DFT results

We ran RPBE on the (100) surface of HfSnS4 (P21) (6.2 Å film) (remark: doubtful: it includes the strain energy of another functional's geometry) and found that its γ_surf is -0.03 J m-2.

We ran SevenNet-l3i5 (machine-learned potential) on a rhombohedral TlSbTe2(11-20) slab (#166) (film 9.0 angstroms in thickness) and found that its γ_surf is 0.15 J m-2.

We ran r2SCAN+D3(BJ) on the (010) facet of monoclinic VNbO4 (vanadium niobium oxide) (#14) (film 9.4 angstroms in thickness) (remark: doubtful: it includes the strain energy of another functional's geometry) and found that its γ_surf is 1.34 J m-2.

When the (100) facet of tetragonal RhNiAs (rhodium nickel arsenide) (#129) (film 3.6 angstroms in thickness) is calculated with DFT-PBEsol, the γ_surf is 1.64 J m-2.